## reaction of H3O⁺(aq) with the low-k SiOCH model cluster Si(CH3)F2-OSiH3 that hydrolyzes the Si–O bond, microsolvated by 3 extra waters, 1 mol/L etchant, associative route
ωB97M-V/C-PCM//B3LYP-D4 results
remark: this method missed its lab check; the change with temperature is unreliable; probably too high, as the hydronium must stay beside the bond
lg(k/s⁻¹) per bond from Eyring theory at 80 °C and c(etchant) = 1 mol/L: -4.9
lg(k/s⁻¹) per bond from Eyring theory at 160 °C and c(etchant) = 1 mol/L: -3.6

## Zr–N bond scission in ZrF3-NH2 (oxidized Zr nitride surface cluster) by aqueous HF in the presence of H3O⁺, microsolvated by 3 additional H2O, c(preassociated etchant) = 1 mol/L, entering ligand first adds to the metal center
PBE0-D3(BJ)/SMD//B3LYP-D4 results
remark: this method missed its lab check; the change with temperature is unreliable; the metal has fewer neighbors than in many solids, so may react far more easily than its film; the metal may hold too few waters; ωB97M-V's barriers on metals are below measured ones
per-bond log10 TST rate (rate in s⁻¹) for 1 M preassociated etchant at T = 80 °C: 4.3

## the aqueous cleavage of the Si-Cl bond of Si(SiH3)3-Cl (a cluster model of silicon after a halogen's etch) by HF, 6 further explicit waters, etchant at 1 mol/L, associative path
PBE0-D3(BJ)/SMD//B3LYP-D4 results
remark: this method missed its lab check; the change with temperature is unreliable; rough, as its top isn't a saddle
lg(k/s⁻¹) per bond from Eyring theory at 80 °C and c(etchant) = 1 mol/L: 5.7

## Si(GeH3)(OH)2–GeH3 + H2O (aqueous Si–Ge cleavage, SiGe cluster model), no extra explicit H2O, [etchant] = 1 M, direct route, no adduct
LC-ωPBE-D3(BJ)/SMD//B3LYP-D4 results
remark: this method missed its lab check; the change with temperature is unreliable; ωB97M-V's barriers for Ge and SiGe are far above those from measured etch rates
log10 of the reaction rate per bond in 1/s from the Eyring equation for pure water at 80 °C: -9.1
log10 of the reaction rate per bond in 1/s from the Eyring equation for pure water at 160 °C: -5.8

## the aqueous oxidation of the Ge-Ge bond of GeH-Ge at a corner of a ten-atom cage cut from germanium and capped with H, as on a (111) face (a cluster model of germanium) by H2O2, 3 further explicit waters, etchant at 1 mol/L, one-step oxidation
PBE0-D3(BJ)/SMD//B3LYP-D4 results
remark: this method missed its lab check; the change with temperature is unreliable; B3LYP-D4 and ωB97M-V disagree, so the saddle may be misplaced; ωB97M-V's barriers for Ge and SiGe are far above those from measured etch rates
lg(k/s⁻¹) per bond from Eyring theory at 80 °C and c(etchant) = 1 mol/L: -10.7

## aqueous-phase oxidation of SiH(GeH3)(OH)-GeH3 (a model cluster for SiGe) with H2SO5 at the Si-Ge bond, 3 extra explicit H2O, preassociated etchant at 1 mol/L, multistep oxidation
LC-ωPBE-D3(BJ)/SMD//B3LYP-D4 results
remark: this method missed its lab check; the change with temperature is unreliable; ωB97M-V's barriers for Ge and SiGe are far above those from measured etch rates
per-bond log10 TST rate (rate in s⁻¹) for 1 M preassociated etchant at T = 80 °C: -4.8
per-bond log10 TST rate (rate in s⁻¹) for 1 M preassociated etchant at T = 130 °C: -3.7

## hydrolytic cleavage of the silicon–nitrogen bond of the SiCN model compound SiF3-N(CH3)2 facilitated by aqueous H3PO4, microsolvated by 3 extra waters, 1 mol/L etchant, associative route
ωB97M-V/C-PCM//B3LYP-D4 results
remark: this method missed its lab check; the change with temperature is unreliable; rough, as its top isn't a saddle; ωB97M-V's Si-N barriers are far below those from measured etch rates
lg(k/s⁻¹) per bond from Eyring theory at 80 °C and c(etchant) = 1 mol/L: 3.7
lg(k/s⁻¹) per bond from Eyring theory at 160 °C and c(etchant) = 1 mol/L: 5.4

## the aqueous oxidation of the Si-H bond of SiH-H on an edge of a ten-atom cage cut from silicon and capped with H, as on a (100) face (a cluster model of silicon) by ClO⁻, 3 further explicit waters, etchant at 1 mol/L, multistep oxidation
r2SCAN-D4/SMD//B3LYP-D4 results
remark: this method missed its lab check; the change with temperature is unreliable; only the oxidant's O transfer was searched, and its Cl transfer may be much faster
lg(k/s⁻¹) per bond from Eyring theory at 80 °C and c(etchant) = 1 mol/L: 4.7